HSE06 hybrid DFT gives α-quartz silicon dioxide in P3$_2$21 a lattice parameter along the a axis of 4.990 Å, a lattice parameter c of 5.475 Å, a volumetric mass density of 2.535 g/cm³, an average nearest-neighbor distance of 1.610 Å, a shortest Si–X distance (X in the first shell) of 1.610 Å and a first-shell Si bond distance (max.) of 1.613 Å. Experiment gives it a = 4.914, c = 5.405 Å (α-quartz) and a density of 2.65 g/cm³ (α-quartz (low quartz)).
DFT (PBEsol) gives tetragonal Al$_3$Ag$_4$ in I4mm (under biaxial strain of +1.2% in the (001) plane) a computed bandgap of 0.00 eV.
MACE-MPA-0 (machine-learned potential) gives orthorhombic Ir$_5$V in Cmmm a formation energy per atom of -0.31 eV/atom.
MGGAC predicts that trigonal Al$_4$GaBP$_6$ in P3m1 has an electron band mass of 0.24 mₑ.
PET-OMat-S (machine-learned potential) gives MoV2Te4 in C2/m (remark: without LO-TO splitting) a highest optical phonon frequency at Γ of 201 cm-1.
MS0 predicts that monoclinic C$_2$As$_2$F$_{12}$N$_2$Te$_4$ in P2$_1$/c (remark: doubtful) has a harmonic average of the effective mass of holes over crystal directions of 5.282 mₑ.
MACE-MPA-0 (machine-learned potential) gives tetragonal AgNa$_2$KO$_2$ in I4/mmm (remark: without LO-TO splitting) a highest optical phonon frequency at Γ of 498 cm-1.
AM05 gives NiFeCo6 in Cmmm a net magnetization of 1.59 μB/atom.
DFT (PBEsol) gives Mn3N2 in I4/mmm (-3% uniaxial strain along [001]) (remark: not the ground state; doubtful) a strain-induced change in total energy of 12.18 meV atom⁻¹.
r2SCAN meta-GGA predicts that KFeSe2 in C2/c (+1.5% biaxial strain in the (001) plane, other dimensions held) has an average nearest-neighbor distance of 2.626 Å, a shortest K–X distance (X in the first shell) of 3.430 Å and a first-shell K bond distance (max.) of 3.630 Å.
PET-OMAD-S+D3(BJ) (machine-learned potential) predicts that monoclinic GaIn$_5$Se$_6$ in Cm (under biaxial strain of -1% in the (001) plane) has an average volume per atom of 26.2 A^3/atom.
OFR2 gives VPt3Zn2 in P4/mmm (+1.6% biaxial strain in the (001) plane) an electronic density of states near the Fermi level (within about 0.2 eV) of 0.552 states/eV per atom.
BEEF-vdW gives trigonal Ga$_3$Mn$_2$ in P$\bar{3}$m1 (without spin polarization) an electronic density of states near the Fermi level (within about 0.4 eV) of 1.266 states/eV per atom.
PET-MAD-S 1.6 (machine-learned potential) predicts that monoclinic Ga$_4$InAg$_2$ in C2/m has a Hill-averaged shear modulus G$_H$ of 5.96 GPa, an aggregate Young's modulus Y (VRH) of 17.30 GPa, a ν$_H$ of 0.453, an aggregate compressional wave velocity V$_P$ of 3.031 km s⁻¹, a S-wave velocity of the polycrystalline material of 0.893 km s⁻¹ and a Debye characteristic temperature from elastic data of 112.9 K.
evGW0@r2SCAN gives tetragonal Zr$_2$N$_2$O in I4/mmm a computed direct gap E$_g$,dir of 3.203 eV.
HLE17 gives hexagonal Bi$_2$Si$_3$O$_9$ in P6$_3$/m (under 8 GPa pressure) an electron band mass of 1.08 mₑ.